Computed values

Sc3IrGa5 (space group P-62m, hexagonal) by HSE06 hybrid DFT → computed band-gap energy 0.00 eV
CdI2-type HfTe2, substitutional zirconium on the hafnium site, 1 in 9 by HSEsol → electronic density of states near the Fermi level (within about 0.4 eV) 0.144 states/eV per atom
Sb2SeTe2, neutral tellurium-on-antimony antisite defect (next to 2 Se and 4 Te) in a sheet, 20-atom cell by mTASK (remark: doubtful) → vacuum work function 4.34 eV
Nb2Co2In (space group P4/mbm) by HSE06 hybrid DFT (remark: doubtful: it includes the strain energy of another functional's geometry) → ΔH_f 0.10 eV per atom